DFT results

[r2SCAN+rVV10] Cs2KGaP2 (Ibam): electric field gradient (EFG) Vzz at phosphorus nuclei = -6.34 ×10²¹ V/m², asymmetry parameter η of the P EFG tensor = 0.31
[r2SCAN] Fe2Ge2Sc (I4/mmm, no. 139): electric field gradient (EFG) Vzz at scandium nuclei = -0.08 ×10²¹ V/m², asymmetry parameter η of the Sc EFG tensor = 0.00, Sc quadrupolar coupling magnitude = 0.402 MHz, highest-frequency Sc NQR line = 0.086 MHz, electric field gradient (EFG) Vzz at iron nuclei = 1.34 ×10²¹ V/m², asymmetry parameter η of the Fe EFG tensor = 0.00
[r2SCAN] Ba2Ga5Pt3 (Ibam, no. 72): electric field gradient (EFG) Vzz at barium nuclei = -2.37 ×10²¹ V/m², asymmetry parameter η of the Ba EFG tensor = 0.41, Ba quadrupolar coupling magnitude = 13.5 MHz, highest-frequency Ba NQR line = 6.96 MHz
[r2SCAN+rVV10] AgBrH (Fmmm, no. 69): electric field gradient (EFG) Vzz at silver nuclei = -1.97 ×10²¹ V/m², asymmetry parameter η of the Ag EFG tensor = 0.01, electric field gradient (EFG) Vzz at hydrogen nuclei = 3.22 ×10²¹ V/m², asymmetry parameter η of the H EFG tensor = 0.00, H quadrupolar coupling magnitude = 0.222 MHz, highest-frequency H NQR line = 0.167 MHz
[r2SCAN+U+rVV10] Fr2LiMoI6 (Fm-3m): electric field gradient (EFG) Vzz at francium nuclei = 0.015 ×10²¹ V/m², asymmetry parameter η of the Fr EFG tensor = 0.00, electric field gradient (EFG) Vzz at lithium nuclei = 0.00 ×10²¹ V/m², electric field gradient (EFG) Vzz at molybdenum nuclei = -0.017 ×10²¹ V/m², asymmetry parameter η of the Mo EFG tensor = 0.00, Mo quadrupolar coupling magnitude = 0.0090 MHz
[r2SCAN] AgLaS3Sr (Pnma, no. 62): electric field gradient (EFG) Vzz at lanthanum nuclei = 3.94 ×10²¹ V/m², asymmetry parameter η of the La EFG tensor = 0.58, La quadrupolar coupling magnitude = 19.6 MHz, highest-frequency La NQR line = 4.05 MHz
[r2SCAN] AlCaF14Mg3Na3 (R-3m, no. 166): electric field gradient (EFG) Vzz at sodium nuclei = -1.97 ×10²¹ V/m², asymmetry parameter η of the Na EFG tensor = 0.28, Na quadrupolar coupling magnitude = 4.96 MHz, highest-frequency Na NQR line = 2.51 MHz, electric field gradient (EFG) Vzz at calcium nuclei = -5.16 ×10²¹ V/m², asymmetry parameter η of the Ca EFG tensor = 0.00
[r2SCAN] Ni6Pr3Si2 (Im-3m, no. 229): electric field gradient (EFG) Vzz at nickel nuclei = 1.25 ×10²¹ V/m², asymmetry parameter η of the Ni EFG tensor = 0.47, Ni quadrupolar coupling magnitude = 4.89 MHz, highest-frequency Ni NQR line = 2.53 MHz, electric field gradient (EFG) Vzz at silicon nuclei = -1.88 ×10²¹ V/m², asymmetry parameter η of the Si EFG tensor = 0.00